DFT results

- [VCl(OH)(H2O)4]⁺ dissolved in water, octahedral structure, 2S + 1 = 3: ωB97M-V/SMD//B3LYP-D4 with no outer waters Wiberg bond order from V to Cl 0.61, Wiberg bond order from V to hydroxide 0.90, lowest Wiberg bond order from V to water 0.26, highest Wiberg bond order from V to water 0.30